| Compound | Case | Theory | Remark | Total energy minus the combined energy of 0.75 BaTiO3 and 0.25 KNbO3, each in the perovskite structure [meV per formula unit] |
|---|---|---|---|---|
| K/Nb co-doped perovskite BaTiO3 (2 K_Ba + 2 Nb_Ti per 8 f.u.) | one special quasirandom structure, stress-free | LDA | not checked against measurements | 39.0 |